When non-polar orthorhombic HfO$_2$ (space group Pbcn) co-doped with 6.25 cat.% Y and 6.25 cat.% Nb (-2% biaxial strain relative to the polar phase's (001) plane, lowest-energy orientation for this phase, one Hf$_{28}$Y$_2$Nb$_2$O$_{64}$ SQS cell) is calculated with PBEsol (remark: not checked against measurements), the energy relative to the polar Pca21 film is 26.3 meV per formula unit.
When a nitrogen–oxygen defect pair (N$_\text{P}$–O$_\text{P}$) in gallium phosphide (charge 0, spin 1/2, about Cs symmetry, nucleus: P with 4 Ga at 2.35 to 2.43 Å, 2.43 Å from the atom with the most spin, mean of 2 alike) is calculated with PBEsol on HSE06 geometries (remark: the isotropic part lacks core polarization; in a test radical the isotropic part was over 25% off the all-electron value), the isotropic ³¹P hyperfine coupling a is 113 MHz and the axial ³¹P hyperfine coupling b (A∥ = a + 2b) is 19.4 MHz.
When a recoiling Te atom in Sb2Te3 (tetradymite structure, bonded to 6 Sb, 140-atom cell at 0 K, at r2SCAN+rVV10's lattice, kicked along [0.07 -1 0.93 0.13], 47° from pointing at a bonded neighbour, on a line that passes 1.9 Å from the Te atom 4.0 Å ahead, one trajectory after a recoil of 13.1 eV) is calculated with r2SCAN molecular dynamics, the number of vacant Sb sites left is 0.00, the number of vacant Te sites left is 1, the number of atoms left out of place (interstitial, shifted or on another element's site) is 3, the number of atoms that took a like atom's site is 0.00 and the final distance of the struck atom from its site is 3.4 Å.
We ran LAK with a full core hole on r2SCAN geometries on an O atom (neighbours Zn at 1.98 Å (which has 4 O), In at 2.05 Å (4 O), In at 2.22 Å (6 O); 2.28 Å from the defect) at an O vacancy (charge +2; the missing O was bonded to 3 In and 1 Zn; nearest metals Zn at 2.1 Å, In at 2.2 Å, In at 2.4 Å, In at 2.6 Å and In at 3.5 Å) in amorphous In-Ga-Zn oxide (In:Ga:Zn = 2:1:3) (1 eV broadening, energy scale calibrated to ZnO's measured peak) (remark: not checked against measurements; a learned potential made the glass; includes a lasting rearrangement of the glass) and found that its peak cross-section of the O K-edge absorption (1st of 4 peaks) is 0.83 Mb, its peak cross-section of the O K-edge absorption (2nd of 4 peaks) is 1.10 Mb, its peak cross-section of the O K-edge absorption (3rd of 4 peaks) is 0.57 Mb and its peak cross-section of the O K-edge absorption (4th of 4 peaks) is 0.41 Mb.
We ran harmonic transition-state theory on optB88-vdW//rev-vdW-DF2 on SiH$_3$CH$_3$* → SiH$_2$CH$_3$* + H* on the Si-terminated tetragonal MoSi$_2$(112) surface with 6.5 CH$_3$/nm² preadsorbed (slab area 1.24 × 10⁻¹⁴ cm² per cell) (remark: the same calculation in rev-vdW-DF2 missed its lab check on clean surfaces' barriers; the layer has a lower arrangement that the search missed; the barrier may be far too high, as the path may not begin at the reactant's lowest pose; the surface itself rearranges; counts from the reactant's rearranged layer; the top may be too high, as its layer is in a higher form than the reactant's; may include a further rebuilding of the surface; the barrier may be far too high, as the top wasn't joined to the reactant; no saddle, as the path falls straight to the products) and found that its log10 of the reaction probability per collision from the gas (300 °C, if the layer doesn't block it) is -8.1.
When an adsorbed Ni monomer on W(110) stretched biaxially by 1.5% is calculated with RPBE (remark: not checked against measurements), the hopping diffusion barrier in the easiest direction is 0.431 eV.
We ran DD-PBE0 on HSE06 geometries on Nb on Zr's site next to interstitial O in monoclinic ZrO2 (P21/c) (charge -2, spin 1/2, about C1 symmetry, nucleus: O with 3 Zr at 2.15 to 2.25 Å and 1 Nb at 2.33 Å, 2.33 Å from the atom with the most spin) and found that its isotropic ¹⁷O hyperfine coupling a is -1.26 MHz, its axial ¹⁷O hyperfine coupling b (A∥ = a + 2b) is -2.06 MHz, its quadrupole coupling eQVzz/h of ¹⁷O is -0.80 MHz and its net spin on the atom (in its Voronoi cell) is 0.022 electrons.
When an O atom (bonded to 2 In and 1 Ga at 1.88 to 2.12 Å) in amorphous In-Ga oxide (In:Ga = 2:1) (defect-free, quenched sample 4) is calculated with r2SCAN with semicore states (remark: such values missed their lab check; a learned potential made the glass), the quadrupole coupling C_Q of ¹⁷O is 3.60 MHz.